Relaxed structures from a DFT study of anatase TiO2 with 1 Zn for Ti and 1 interstitial Zn in 16 formula units; lowest arrangement found, stress-free

They can include metastable forms, forms that only their symmetry keeps from distorting, and reference structures, such as a clean host or a free molecule. Many lattices were held, and may come from another functional. Learned potentials proposed many of the starting structures, and made any amorphous part.

A crystal, started in the anatase structure (32 O, 15 Ti and 2 Zn atoms), loosely relaxed in PBEsol with the lattice free:
49
Lattice="7.6387 -0.0038 0.0073 -0.0038 7.595 -0.0049 0.0091 -0.006 9.5383" pbc="T T T"
O 7.617 5.694 0.231
O 3.835 1.907 0.439
O 7.618 1.904 0.385
O 3.839 5.7 0.43
O 7.614 0.038 1.946
O 0.037 3.761 1.934
O 3.843 0.009 2.007
O 3.796 3.8 2.014
Zn 1.883 7.564 2.072
Ti 3.901 1.984 2.419
Ti 7.574 1.995 2.359
Zn 7.567 5.632 2.431
Ti 3.913 5.635 2.481
O 1.913 1.831 2.793
O 5.727 1.928 2.805
O 5.679 5.689 2.884
O 1.955 5.786 2.856
O 3.822 1.926 4.374
O 7.636 1.922 4.384
O 3.82 5.668 4.438
O 7.629 5.689 4.585
Ti 1.893 1.926 4.825
Ti 5.74 1.92 4.831
Ti 1.778 5.69 4.816
Ti 5.672 5.694 4.821
O 1.925 0.02 5.216
O 5.709 0.016 5.203
O 1.919 3.793 5.195
O 5.716 3.793 5.214
O 1.931 1.908 6.777
O 5.73 1.905 6.778
O 1.927 5.704 6.812
O 5.712 5.704 6.819
Ti 5.756 0.007 7.141
Ti 1.92 0.005 7.17
Ti 1.925 3.817 7.186
Ti 5.762 3.817 7.192
O 0.015 0.022 7.528
O 0.011 3.779 7.529
O 3.825 0.017 7.569
O 3.83 3.797 7.573
O 5.728 0.019 9.128
O 1.929 3.782 9.137
O 5.731 3.777 9.145
O 1.933 0.009 9.21
Ti 0.015 3.754 9.521
Ti 3.831 3.81 9.509
Ti 7.592 7.473 9.497
Ti 3.872 7.583 9.488

A crystal, started in the anatase structure (Ti15Zn2O32), loosely relaxed in PBEsol with the lattice free:
{"group": "Pm", "cell": {"a": 7.657, "b": 7.586, "c": 9.496, "beta": 90.22}, "sites": [["O", "1a", 0.0032, 0, 0.0438], ["O", "1a", 0.0087, 0, 0.466], ["O", "1a", 0.2497, 0, 0.2887], ["O", "1a", 0.2524, 0, 0.7113], ["O", "1a", 0.4958, 0, 0.4502], ["O", "1a", 0.4965, 0, 0.0393], ["O", "1a", 0.7455, 0, 0.728], ["O", "1a", 0.7507, 0, 0.2729], ["O", "1b", 0.0016, 0.5, 0.0424], ["O", "1b", 0.0033, 0.5, 0.4588], ["O", "1b", 0.2432, 0.5, 0.7129], ["O", "1b", 0.2518, 0.5, 0.2935], ["O", "1b", 0.5009, 0.5, 0.0444], ["O", "1b", 0.5018, 0.5, 0.4597], ["O", "1b", 0.7516, 0.5, 0.2941], ["O", "1b", 0.7574, 0.5, 0.7219], ["O", "2c", 0.0017, 0.2354, 0.7915], ["O", "2c", 0.0026, 0.2513, 0.21], ["O", "2c", 0.251, 0.2549, 0.96], ["O", "2c", 0.2562, 0.2516, 0.5458], ["O", "2c", 0.4991, 0.2546, 0.7944], ["O", "2c", 0.4992, 0.2513, 0.21], ["O", "2c", 0.7507, 0.2534, 0.9644], ["O", "2c", 0.751, 0.2587, 0.5525], ["Ti", "1a", 0.2642, 0, 0.4907], ["Ti", "1a", 0.4948, 0, 0.248], ["Ti", "1a", 0.9856, 0, 0.2557], ["Ti", "1b", 0.2526, 0.5, 0.4969], ["Ti", "1b", 0.5026, 0.5, 0.2547], ["Ti", "1b", 0.7543, 0.5, 0.5022], ["Ti", "1b", 0.9998, 0.5, 0.2528], ["Ti", "2c", 0.0011, 0.2494, 0.0049], ["Ti", "2c", 0.2578, 0.2577, 0.7553], ["Ti", "2c", 0.5044, 0.2512, 0.0056], ["Ti", "2c", 0.7408, 0.2559, 0.7523], ["Zn", "1a", 0.7407, 0, 0.4927], ["Zn", "1a", 0.9943, 0, 0.6826]]}

A crystal, started in the anatase structure (Ti15Zn2O32), relaxed in PBEsol with the lattice free:
{"group": "Pm", "cell": {"a": 7.581, "b": 7.644, "c": 9.543, "beta": 90.04}, "sites": [["O", "1a", 0.0027, 0, 0.7538], ["O", "1a", 0.0032, 0, 0.2327], ["O", "1a", 0.2457, 0, 0.4643], ["O", "1a", 0.2587, 0, 0.0488], ["O", "1a", 0.5026, 0, 0.7928], ["O", "1a", 0.5032, 0, 0.2153], ["O", "1a", 0.7469, 0, 0.0482], ["O", "1a", 0.7589, 0, 0.4645], ["O", "1b", 0.0026, 0.5, 0.7854], ["O", "1b", 0.003, 0.5, 0.2049], ["O", "1b", 0.2529, 0.5, 0.0396], ["O", "1b", 0.2612, 0.5, 0.4568], ["O", "1b", 0.5027, 0.5, 0.7919], ["O", "1b", 0.503, 0.5, 0.204], ["O", "1b", 0.7432, 0.5, 0.4568], ["O", "1b", 0.7528, 0.5, 0.0396], ["O", "2c", 0.0024, 0.2622, 0.5333], ["O", "2c", 0.0028, 0.2544, 0.9502], ["O", "2c", 0.2542, 0.2546, 0.7048], ["O", "2c", 0.2575, 0.2527, 0.2927], ["O", "2c", 0.5023, 0.2465, 0.5398], ["O", "2c", 0.5027, 0.2503, 0.9571], ["O", "2c", 0.7491, 0.2528, 0.2927], ["O", "2c", 0.7509, 0.2545, 0.7047], ["Ti", "1a", 0.2552, 0, 0.2454], ["Ti", "1a", 0.5032, 0, 0.005], ["Ti", "1a", 0.76, 0, 0.2452], ["Ti", "1b", 0.0028, 0.5, 0.9953], ["Ti", "1b", 0.2539, 0.5, 0.2439], ["Ti", "1b", 0.5029, 0.5, 0.9958], ["Ti", "1b", 0.7529, 0.5, 0.244], ["Ti", "2c", 0.0026, 0.2537, 0.757], ["Ti", "2c", 0.2603, 0.2597, 0.497], ["Ti", "2c", 0.5027, 0.2475, 0.7542], ["Ti", "2c", 0.7438, 0.2595, 0.4968], ["Zn", "1a", 0.0025, 0, 0.541], ["Zn", "1a", 0.0031, 0, 0.0035]]}

A crystal, started in the anatase structure (Ti15Zn2O32), relaxed in r2SCAN+rVV10 with the lattice free:
{"group": "Pmm2", "cell": {"a": 7.595, "b": 7.655, "c": 9.505}, "sites": [["O", "1a", 0, 0, 0.2079], ["O", "1a", 0, 0, 0.7845], ["O", "1b", 0, 0.5, 0.2086], ["O", "1b", 0, 0.5, 0.7951], ["O", "1c", 0.5, 0, 0.2461], ["O", "1c", 0.5, 0, 0.7664], ["O", "1d", 0.5, 0.5, 0.215], ["O", "1d", 0.5, 0.5, 0.7941], ["O", "2e", 0.2444, 0, 0.9524], ["O", "2e", 0.2557, 0, 0.535], ["O", "2f", 0.2412, 0.5, 0.5425], ["O", "2f", 0.2499, 0.5, 0.9609], ["O", "2g", 0, 0.2469, 0.4608], ["O", "2g", 0, 0.2503, 0.0421], ["O", "2h", 0.5, 0.2548, 0.0489], ["O", "2h", 0.5, 0.2608, 0.4672], ["O", "4i", 0.2459, 0.2527, 0.708], ["O", "4i", 0.2484, 0.2545, 0.2945], ["Ti", "1a", 0, 0, 0.9945], ["Ti", "1b", 0, 0.5, 0.0041], ["Ti", "1d", 0.5, 0.5, 0.0042], ["Ti", "2e", 0.2529, 0, 0.7554], ["Ti", "2f", 0.2495, 0.5, 0.756], ["Ti", "2g", 0, 0.2473, 0.2457], ["Ti", "2h", 0.5, 0.2537, 0.2427], ["Ti", "4i", 0.2415, 0.2596, 0.5031], ["Zn", "1c", 0.5, 0, 0.4613], ["Zn", "1c", 0.5, 0, 0.9983]]}

A crystal, started in the anatase structure (Ti15Zn2O32), relaxed in LDA with the lattice free:
{"group": "Pmm2", "cell": {"a": 7.522, "b": 7.583, "c": 9.447}, "sites": [["O", "1a", 0, 0, 0.2078], ["O", "1a", 0, 0, 0.7849], ["O", "1b", 0, 0.5, 0.209], ["O", "1b", 0, 0.5, 0.7955], ["O", "1c", 0.5, 0, 0.2465], ["O", "1c", 0.5, 0, 0.7674], ["O", "1d", 0.5, 0.5, 0.2144], ["O", "1d", 0.5, 0.5, 0.7942], ["O", "2e", 0.2448, 0, 0.9528], ["O", "2e", 0.2576, 0, 0.5354], ["O", "2f", 0.2406, 0.5, 0.543], ["O", "2f", 0.25, 0.5, 0.9609], ["O", "2g", 0, 0.2455, 0.4603], ["O", "2g", 0, 0.2504, 0.0423], ["O", "2h", 0.5, 0.2538, 0.0485], ["O", "2h", 0.5, 0.2623, 0.4668], ["O", "4i", 0.2456, 0.2524, 0.708], ["O", "4i", 0.2487, 0.2547, 0.2947], ["Ti", "1a", 0, 0, 0.9955], ["Ti", "1b", 0, 0.5, 0.0041], ["Ti", "1d", 0.5, 0.5, 0.0042], ["Ti", "2e", 0.2523, 0, 0.7552], ["Ti", "2f", 0.2495, 0.5, 0.7558], ["Ti", "2g", 0, 0.2478, 0.246], ["Ti", "2h", 0.5, 0.2538, 0.2426], ["Ti", "4i", 0.2421, 0.2592, 0.5031], ["Zn", "1c", 0.5, 0, 0.4584], ["Zn", "1c", 0.5, 0, 0.9967]]}
